DFT results

- InSnAu<sub>2</sub> (Fm-3m, #225): DFT-r2SCAN volume 21.4 Å³/atom
- ZnCd<sub>2</sub>BeS<sub>4</sub> (R3m, #160): r²SCAN+D3(BJ) (remark: doubtful: it includes the strain energy of another functional's geometry) formation energy -0.90 eV/atom
- Mo<sub>2</sub>Ti<sub>3</sub>Si<sub>2</sub>C<sub>7</sub> (R3m, #160), -0.75% biaxial strain in the (0001) plane: SevenNet-0 (machine-learned potential) lowest optical phonon at the zone centre (negative if imaginary) 26.69 cm⁻¹
- CuPdBa<sub>2</sub>P<sub>2</sub> (P-6m2, #187): DFT-HSE06 bulk modulus 65 GPa
- RbCsHOBr (Cm, #8): DFT-PBEsol lowest optical phonon at the zone centre (negative if imaginary) 31.43 cm⁻¹, mean electronic relative permittivity 2.661, long-wavelength refractive index (mean over directions) 1.631
- Ag<sub>3</sub>O (P-31m, #162): DFT-PBEsol density of states within about 0.4 eV of the Fermi level 0.219 states/eV per atom
- Ta<sub>3</sub>MgC (Pm-3m, #221): BLYP density of states within about 0.2 eV of the Fermi level 1.036 states/eV per atom
- GaPt<sub>2</sub>Mn (P4/mmm, #123): DFT-PBEsol (remark: not the ground state) lowest optical phonon at the zone centre (negative if imaginary) 71.51 cm⁻¹
- Be2Cd2S3Te (R3m): HISS theoretical band gap 2.34 eV
- BiSbOS<sub>2</sub> (P4/nmm, #129), +3% biaxial strain in the (001) plane: r²SCAN+D3(BJ) lowest optical phonon at the zone centre (negative if imaginary) -186.8 cm⁻¹
- ordered SiS<sub>0.5</sub>Te<sub>0.5</sub>Se (Cm, #8): GW (G0W0@r²SCAN) theoretical band gap 3.02 eV
- Nb<sub>2</sub>SiC (P6<sub>3</sub>/mmc, #194): MS0 density of states within about 0.2 eV of the Fermi level 0.324 states/eV per atom